Computed values

amorphous HfO$_2$ with 6.7×10¹⁴ F atoms/cm², ligand transfer F* + GeCl4 → Cl* + GeFCl3, which hands Cl to a top Hf atom (originally bonded to 5 F and 1 O), 1.19 nm² cell
functional: r2SCAN+rVV10
remark: one patch of a glass that a learned potential made; the surface is metastable, as it has a lower form
Cl-Hf distance at the transition state (a bond that the reaction forms): 2.54 Å
Ge-F distance at the transition state (a bond that the reaction forms): 1.90 Å
Ge-Cl distance at the transition state (a bond that the reaction breaks): 2.47 Å
F-Hf distance at the transition state (a bond that the reaction breaks): 2.18 Å
lower bound on the transition state's imaginary frequency: 42 cm-1

C2 adsorbed on Ir(100)
functional: r2SCAN+rVV10//rev-vdW-DF2
remark: the same calculation in rev-vdW-DF2 missed its lab check
formation energy (against CH4(g) and H2(g)): 3.26 eV

amorphous ternary oxide containing indium and gallium in a mole ratio of 2 to 1, O atom (bonded to 3 In and 1 Ga; 3.88 Å from the defect) at an O vacancy with one H 4.3 Å away (charge -1; as H on metal; the missing O was bonded to 2 In and 1 Ga; the metals nearest to the vacant site are In at 1.8 Å, In at 2.0 Å, In at 2.2 Å, In at 2.3 Å and In at 3.8 Å)
functional: LAK on r2SCAN geometries
remark: such values missed their lab check; a learned potential made the glass; it may ionize in a larger cell; metals trap two of the electrons, and in HSE06 such forms are almost never as stable as charge +1
quadrupole coupling C_Q of ¹⁷O: 1.94 MHz

interstitial-type O defect near the boundary of non-crystalline Al$_2$O$_3$ on non-crystalline SiO$_2$, 0.9 Å into the amorphous Al2O3 from interface 2, bonded to 4 Al at charge +2, bonded to 4 Al at charge -2
functional: HSE06
remark: one site in one model; the defect moves or rebonds away from this site; a charge may be bound only by the small cell; this method missed its lab check
isotropic O-17 hyperfine coupling of the atom with the most spin (charge state -1): -46.5 MHz

reaction AlCpCl2* → AlCpCl* + Cl* on Al-terminated NiAl(100)
functional: optB88-vdW//rev-vdW-DF2
remark: the same calculation in rev-vdW-DF2 missed its lab check; an adsorbate's ring lies on the surface, and has nearly left its metal
activation barrier from the adsorbed reactant: 0.33 eV

migration of the O atom deeper into Ru at its (0001) surface, the most weakly bound atom of an adsorbed layer of 10.5 O atoms/nm² (6 per cell), with the others left on the surface, from its most stable site up to 2.15 Å deep to that 2.15 to 4.3 Å deep
functional: RPBE + harmonic transition-state theory on rescaled rev-vdW-DF2 geometries and vibrations
remark: not checked against measurements
log10 of the rate constant in s⁻¹ (200 °C): -8.1
log10 of the rate constant in s⁻¹ (300 °C): -4.4
log10 of the rate constant in s⁻¹ (400 °C): -1.8

aqueous half-reaction [WOF5(OH)]²⁻ + H⁺ + e⁻ ⇌ [WOF5]²⁻ + H2O
functional: LC-ωPBE-D3(BJ)/SMD//B3LYP-D4 with no outer waters
remark: the same calculation in ωB97M-V/SMD missed its lab check; the method's mean absolute error on like measurements is 0.44 V
standard reduction potential vs SHE: 0.57 V

amorphous In-Zn oxide (In:Zn = 1:3), Zn atom (bonded to 4 O; 2.70 Å from the defect) at interstitial H (charge -1; as a hydroxyl; nearest metals Zn at 2.4 Å, Zn at 2.7 Å, Zn at 2.7 Å, In at 2.8 Å and In at 2.9 Å)
functional: LAK on r2SCAN geometries
remark: such values missed their lab check; a learned potential made the glass; it may ionize in a larger cell; metals trap two of the electrons, and in HSE06 such forms are almost never as stable as charge +1; includes a lasting rearrangement of the glass
quadrupole coupling C_Q of ⁶⁷Zn: -12.4 MHz

otherwise H-terminated AlN(0001)-(2×2) with N adatoms, reaction SiH3* + H* → SiH4(g) (recombinative desorption) at an adatom and the nearest rest atom (N-SiH3 and Al-H), 1.00 nm² cell
functional: r2SCAN+rVV10
zero-point correction to the activation barrier: -0.01 eV
zero-point correction to the reaction energy (to the separated products): -0.04 eV

hydroxylated α-Al$_2$O$_3$(0001) with a bridging OH density of 15.3 nm⁻², band of the Al-O stretch of OH bonded to two Al (4 modes per cell) at the reacting site after the step O-H* + MoOCl4 → O-MoOCl3* + HCl, 1.4 nm² cell
functional: PBEsol
remark: the product may have lower forms
mean length of the stretching bonds: 1.808 Å

aqueous cleavage of the Si-N bond of Si(OSi(OH)3)(OH)2-NHSiH3 (a cluster model of nitride with silica on it) by F⁻ with NH4⁺, 3 further explicit waters, etchant at 1 mol/L, its parts already together, associative path
functional: ωB97M-V/C-PCM//B3LYP-D4
remark: this method missed its lab check
Gibbs energy of the reactant complex relative to the separated reactants (25 °C): -3.1 kJ/mol
Gibbs energy of the first transition state relative to the separated reactants (Si-F forms, 25 °C): 32.5 kJ/mol
Gibbs energy of the first intermediate relative to the separated reactants (adduct, 25 °C): 6.2 kJ/mol
Gibbs energy of the second transition state relative to the separated reactants (H transfer, 25 °C): 28.1 kJ/mol
Gibbs energy of the second intermediate relative to the separated reactants (adduct, 25 °C): 3.5 kJ/mol
Gibbs energy of the third intermediate relative to the separated reactants (adduct, 25 °C): 25.5 kJ/mol

cubic BAs in F$\bar{4}$3m, #216, under a constant hydrostatic pressure of 8 GPa, in shear on (111) along [11-2], other stresses relaxed, stress and strain counted from the hydrostatic state
functional: RPBE
true shear stress (at 1.4% shear strain): 1.63 GPa
true shear stress (at 3.5% shear strain): 3.97 GPa
true shear stress (at 7% shear strain): 7.54 GPa
true shear stress (at 10.5% shear strain): 10.6 GPa
true shear stress (at 14% shear strain): 13.0 GPa
true shear stress (at 17.5% shear strain): 14.7 GPa

splitting of surface-bound SiH$_2$I$_2$ into adsorbed SiH$_2$I and one iodine adatom on the silicon-terminated (112) face of tetragonal MoSi$_2$ precovered with 6.5 bromine atoms per square nanometer, 1.24 nm² cell
functional: optB88-vdW//rev-vdW-DF2
remark: the same calculation in rev-vdW-DF2 missed its lab check on clean surfaces' barriers; the layer has a lower arrangement that the search missed; the barrier may be too high, as the path starts above the reactants' lowest state; the surface itself rearranges; the layer rearranges into a higher form than its reference, and a lower one may exist
energy of the transition state relative to the gas-phase reactant: 1.60 eV

Mo(110) whose terrace holds 8.0 F atoms per nm², etch step *MoF5 + *F → MoF6(g) (the Mo is an adatom, and takes F from the terrace), 1.12 nm² cell
functional: r2SCAN+rVV10
zero-point correction to the reaction energy (to the separated products): 0.02 eV

Sn on Si's site near the interface of pseudomorphic Si0.75Ge0.25 on Si(001), 2.1 Å into the Si0.75Ge0.25 from interface 1, at a site bonded to 4 Si, Fermi level at the VBM of Si0.75Ge0.25, against grey Sn and Si
functional: HISS
remark: one site in one model; a hybrid's energy for a metal is a doubtful reference; not checked against measurements
formation energy (charge 0): 0.53 eV

intermediate in the aqueous cleavage of the Si-C bond of Si(OH)3-CH3 (a cluster model of a low-k organosilicate) by F⁻, 1 further explicit water, etchant at 1 mol/L, associative path; at this point: adduct
functional: ωB97M-V/SMD//B3LYP-D4
Si-C Wiberg bond order (bond to the leaving group): 0.74
intrinsic atomic orbital charge on the central Si: 1.82 e
intrinsic atomic orbital charge on the leaving C: -0.93 e
Si-F Wiberg bond order (new bond): 0.42

surface reaction SiH$_3$CH$_3$* → SiH$_2$CH$_3$* + H* over MnP-structured RhSi(011), Si-terminated, axes b < a < c, with a preadsorbed Rh density of 20.2 per nm², 1.58 nm² cell
functional: harmonic transition-state theory on RPBE//rev-vdW-DF2
remark: it may split as it lands; the saddle has no imaginary mode on a rigid slab; the saddle is mainly another motion than the bond's breaking; further bonds break past the saddle
log10 of the forward rate constant in s⁻¹ (200 °C): 11.9
log10 of the forward rate constant in s⁻¹ (300 °C): 12.0
log10 of the forward rate constant in s⁻¹ (400 °C): 12.1

amorphous ternary oxide containing gallium and zinc in a mole ratio of 1 to 2, O atom (bonded to 2 Ga and 2 Zn at 1.86 to 2.24 Å), defect-free, quenched sample 4
functional: HSE06 on r2SCAN geometries
remark: such values missed their lab check; a learned potential made the glass
quadrupole coupling C_Q of ¹⁷O: -3.73 MHz

luzonite-type Ga$_{0.75}$Al$_{0.25}$As, point defect Sr$_{Al}$, an ordered alloy, with the pure elements as reservoirs
functional: rev-vdW-DF2 with HSE06 band edges
remark: a lower state may be missing; not converged with the cell's size; not checked against measurements
formation energy with Fermi level in mid gap: 1.54 eV
most stable charge with Fermi level in mid gap: -1 e

amorphous SiO$_2$ with 4.1 OH/nm², band of the symmetric C-H stretch of CH2 bonded to two C (mixed with the symmetric C-H stretch of CH3 bonded to C; one mode per cell) at the reacting site before the step O-H* + O-Si(nPr)Cl2* → (O)2Si(nPr)Cl* + HCl (earlier: Si(nPr)Cl3 binds at O-H and loses Cl as HCl), 1.5 nm² cell
functional: rev-vdW-DF2
remark: one small patch, and a learned potential made the glass
mean length of the stretching bonds: 1.104 Å

tetragonal HfSiO$_4$ in I4$_1$/amd, #141, Al diffusing interstitially, path: the lowest for long-range travel, charge +1
functional: HSE06
remark: a rival form or path lies close; not checked against measurements
migration volume (positive if pressure raises the barrier): -1.7 Å³
slope of the migration barrier with tensile biaxial strain in the (001) plane: -2 meV/%
slope of the migration barrier with tensile strain under uniaxial stress along [100] (minimum over orientations): -6 meV/%
slope of the migration barrier with tensile strain under uniaxial stress along [100] (maximum over orientations): 4 meV/%

amorphous Na2Si2O5, reaction Na-O + NH3 → Na-NH2 + H-O of one molecule with one Na-O bond, at one 2.24 Å bond picked as typical, with the attacked Na bonded to 5 O, and the leaving O to 1 Si and 3 Na at angles of 86°, 116° and 120° to the bond
functional: PBE0-D3(BJ) on r2SCAN+rVV10 geometries
remark: not checked against measurements; a learned potential made the glass; other bonds change too; the search is unsure in glasses with a metal; includes a lasting rearrangement of the glass
energy of the molecule beside the bond before it reacts (relative to the free gas and the empty glass): 0.07 eV

sinoite (Si$_2$N$_2$O), point defect Mn$_{Si}$, charge -2, spin 5/2, about C1 symmetry, nucleus: Si with 1 O at 1.64 Å and 3 N at 1.65 to 1.75 Å, 3.07 Å from the atom with the most spin
functional: PBEsol on HSE06 geometries
remark: the isotropic part lacks core polarization
isotropic ²⁹Si hyperfine coupling a: -4.09 MHz
axial ²⁹Si hyperfine coupling b (A∥ = a + 2b): -0.49 MHz

amorphous In-Ga-Zn oxide (In:Ga:Zn = 3:2:1), O atom (bonded to 2 Ga and 1 Zn; to 1 In, 2 Ga and 1 Zn without the defect; 2.62 Å from the defect) at an O vacancy holding two H (charge 0; as two H on metals; the missing O was bonded to 2 In, 1 Ga and 1 Zn; nearest metals Zn at 1.7 Å, Ga at 2.0 Å, In at 2.8 Å, In at 2.8 Å and In at 3.2 Å)
functional: r2SCAN
remark: not checked against measurements; a learned potential made the glass; includes a lasting rearrangement of the glass; with the core hole its sign may differ
initial-state O 1s binding-energy shift (relative to its element's mean in the defect-free film): -0.28 eV
initial-state O 1s binding-energy shift (relative to the same atom without the defect): -0.37 eV

zinc blende GaSb in F$\bar{4}$3m, #216, point defect V$_{Ga}$, net spin 1 μB at charge -2 and 0 μB at charge -3
functional: r2SCAN
remark: depends on the cell's size; this method missed its lab check
transition level above valence band (-2/-3): 0.36 eV
transition level below conduction band (-2/-3): 0.07 eV

amorphous InGaZnO_x (In/Ga/Zn molar ratio 1/3/6), Zn atom (bonded to 4 O and 1 H; to 4 O without the defect; 1.76 Å from the defect) at interstitial H (charge -1; as H on metal; nearest metals Zn at 1.7 Å, Zn at 1.8 Å, Zn at 1.9 Å, Zn at 2.4 Å and Ga at 3.1 Å)
functional: HSE06 on r2SCAN geometries
remark: such values missed their lab check; a learned potential made the glass; usually not the lowest form at this charge; includes a lasting rearrangement of the glass
quadrupole coupling C_Q of ⁶⁷Zn: -9.8 MHz

molybdenum interstitial in amorphous SrTiO$_3$, charge +4, mean over cells' lowest sites
functional: r2SCAN
remark: a learned potential made the glass
Bader charge of Mo: 2.27 e
net spin moment: 2 μB

monoclinic (P21/c) Hf0.5Zr0.5O2 with Mg on 6.25% of the cation sites and Ta on 12.5% of the cation sites, stress-free, one quasi-random Hf13Zr13Ta4Mg2O64 cell
functional: r2SCAN+rVV10
mean static permittivity (at fixed strain): 19.1
lowest principal static permittivity (at fixed strain): 15.7
middle principal static permittivity (at fixed strain): 19.9
highest principal static permittivity (at fixed strain): 21.8

tetragonal TiAl$_3$ in I4/mmm, #139, freestanding nanowire (growth direction [110], diameter 0.86 nm), D022 structure, 20 atoms per repeat, as Al15Ti5, 300 K, current along the wire
functional: PBEsol on rescaled r2SCAN geometries
remark: not checked against measurements
ballistic conductance (Fermi level shifted by -0.2 eV): 3.04 G₀
ballistic conductance (Fermi level shifted by -0.1 eV): 3.24 G₀
ballistic conductance (Fermi level shifted by +0.1 eV): 3.54 G₀
ballistic conductance (Fermi level shifted by +0.2 eV): 3.72 G₀

bare rutile-phase TiO$_2$ (110) substrate, N atom (in C6H18HfN3; bonded to 2 C and Hf) of reacted Hf(NMe2)4 (split into C6H18HfN3 (on O and Ti) and C2H6N (on Ti)), coverage 0.87 per nm²
functional: PBEsol ΔSCF on r2SCAN+rVV10 geometries
remark: not checked against measurements; other products may be lower
core-level N 1s binding-energy shift (relative to N bonded to 2 C and Hf in gaseous Hf(NMe2)4): 0.78 eV

splitting of adsorbed O$_2$ into 2 adsorbed oxygen atoms on the rhodium (111) surface carrying 9.9 CO species per square nanometer, 1.01 nm² cell
functional: rev-vdW-DF2
remark: not checked against measurements
reaction energy (each species adsorbed separately): -2.19 eV

bare (111) face of Cu$_2$O, Si atom (in C6H16NSi; bonded to 2 H and N, and to O and Cu of the surface) of reacted SiH3(NiPr2) (split into C6H16NSi (on Cu and O) and H (on Cu)), coverage 0.81 per nm²
functional: PBEsol ΔSCF on r2SCAN+rVV10 geometries
remark: not checked against measurements; another termination may be more stable; the surface is metastable, as it has a lower form; includes a rearrangement of the slab; other products may be lower
core-level Si 2p3/2 binding-energy shift (relative to Si bonded to 3 H and N in gaseous SiH3(NiPr2)): 0.26 eV